{"formula": "Cl/Si(001)-(2×1) surface", "case": "reaction BH3(g) + Cl* → BH2* + HCl(g) (exchange with a surface group; the two bonds swap partners) at a surface Si atom, in-plane supercell area of 2.36 nm²", "xc": "rev-vdW-DF2//r2SCAN+rVV10", "remark": "not checked against measurements", "E(pre-reaction complex) − E(surface) − E(gas-phase reactant) [eV]": -0.22, "overall reaction energy ΔE (isolated reactants → isolated products) [eV]": 0.65, "energy change on going from infinitely separated reactants to surface-bound products, before any desorb [eV]": 0.22, "desorption energy E_des of the gaseous product [eV]": 0.43}
{"formula": "α-cristobalite SiO2(101) surface with 4.9 single silanol groups/nm²", "case": "reaction O-SiHCl2* + H → O-SiCl2* + H2 (hydrogen abstraction by a radical; following O-H* + SiHCl3 → O-SiHCl2* + HCl; the grafted Si is bonded to one O of the surface), in-plane supercell area of 1.63 nm²", "xc": "HSE06-D3(BJ)//r2SCAN+rVV10 with a CCSD(T) cluster correction", "remark": "not checked against measurements; no other adsorption site was searched", "E(pre-reaction complex) − E(surface) − E(gas-phase reactant) [eV]": 0.00}